First-principles data

oxygen vacancy (V_O) in amorphous InGaZnO₄ quenched at 3 K/ps, per-site values, averaged by HISS (remark: a learned potential made the glass; not checked against measurements; leaves out sites that trap nothing, so probably too deep for the whole film; some of its traps are shallow in r2SCAN, and may ionise in a larger cell) → trap depth Ec − Et (2+/0) 0.20 eV, (+2/0) charge transition level below the conduction band minimum, after any downhill hop in each charge state 0.07 eV, ε(+2/0) referenced downward from E_CBM, both charge states constrained to one site 0.48 eV